{"formula": "Rb2KI3Br6", "sg": "C2/m, #12", "xc": "DFT (PBEsol)", "remark": "doubtful", "m_h* (harmonic average over directions) [mₑ]": 1.216}
{"formula": "Ru9Ni", "sg": "P-6m2, #187", "xc": "BEEF-vdW", "computed E_gap [eV]": 0.0}
{"formula": "NaCa2BiO5", "sg": "Immm", "xc": "TASK", "remark": "doubtful", "m_h* (harmonic average over directions) [mₑ]": 2.254}
{"formula": "In2Ga3Al2As7", "sg": "R3m", "xc": "DFT (r2SCAN)", "formation enthalpy [eV per atom]": -0.5}